DFT results

Within r2SCAN+rVV10, Cs$_{2}$Ag$_{2}$Cd [R-3m, no. 166] is found to have a field gradient Vzz (Cd) of 17.3 ×10²¹ V/m² and a field gradient's asymmetry (Cd) of 0.00.
A Cl dopant on an O site in TiSn$_{2}$O$_{4}$ [P4$_{2}$/mbc, no. 135] (Wyckoff position 8h (0.1, 0.62, 0), at the chemical potential limit most favourable to the defect) was studied in r2SCAN with HSE06 band edges (remark: further charges may be stable), where its formation energy with Fermi level in mid gap equals 1.10 eV.
Mn$_{4}$P$_{6}$ON$_{12}$ [I-43m, no. 217] was studied in DFT (r2SCAN), where its rms displacement along one axis at 298 K (Mn) equals 0.078 Å, its rms displacement along one axis at 298 K (P) equals 0.055 Å, its rms displacement along one axis at 298 K (O) equals 0.076 Å and its rms displacement along one axis at 298 K (N) equals 0.069 Å.
Within DFT (r2SCAN), SrGe3S4 [Pm] is found to have a rms displacement at 298 K (S, a) of 0.125 Å, a rms displacement at 298 K (S, b) of 0.097 Å and a rms displacement at 298 K (S, c) of 0.110 Å.
Na$_{2}$MnIr$_{2}$S$_{6}$ [C2/m, no. 12] was studied in DFT (r2SCAN), where its field gradient Vzz (Ir) equals 7.06 ×10²¹ V/m², its field gradient's asymmetry (Ir) equals 0.28, its quadrupole coupling size (Ir) equals 139 MHz and its highest NQR line (Ir) equals 70.6 MHz.
VCo2Ni8 [C2/m] was studied in r2SCAN + spin-orbit coupling, where its magnetic anisotropy constant equals 0.28 MJ/m³, its magnetic anisotropy energy equals 0.023 meV per magnetic atom, its magnetic anisotropy field equals 1.0 T, its magnetic hardness parameter equals 0.84 and its bound on the energy product equals 99 kJ/m³.
Fe$_{3}$Pd$_{3}$Pt$_{2}$ [Cmmm, no. 65] was studied in r2SCAN + spin-orbit coupling, where its magnetic anisotropy constant equals 0.84 MJ/m³, its magnetic anisotropy energy equals 0.20 meV per magnetic atom, its magnetic anisotropy field equals 1.7 T, its magnetic hardness parameter equals 0.85 and its bound on the energy product equals 292 kJ/m³.
Within DFT (r2SCAN), ordered CuSb$_{0.5}$As$_{0.5}$ [Amm2, no. 38] is found to have a daylight through a 10 nm film of 31 %.
An O dopant on a Sb site in ordered Ba$_{1.5}$Sr$_{1.5}$SbN [P6$_{3}$/mmc, no. 194] (on the 2a site, fractional coordinates 0, 0, 0) was studied in r2SCAN+rVV10 with HSE06 band edges (remark: further charges may be stable), where its classical barrier to nonradiative capture (hole capture at charge 0) equals 0.18 eV.
Within DFT (r2SCAN), GdAu$_{2}$Zn$_{3}$ [P6/mmm, no. 191] is found to have a quadrupole coupling size (Au) of 161 MHz and a highest NQR line (Au) of 80.7 MHz.
The 197Au Mössbauer spectrum of RhPd2AuIn4 [R-3m] was studied in DFT (r2SCAN), where its quadrupole splitting (Au) equals 0.47 mm/s, its field gradient Vzz (Au) equals 4.48 ×10²¹ V/m² and its field gradient's asymmetry (Au) equals 0.00.
Within DFT (r2SCAN), La$_{2}$HfPt$_{3}$Ge$_{4}$ [P-4m2, no. 115] is found to have a quadrupole coupling size (Hf) of 168 MHz and a highest NQR line (Hf) of 36.0 MHz.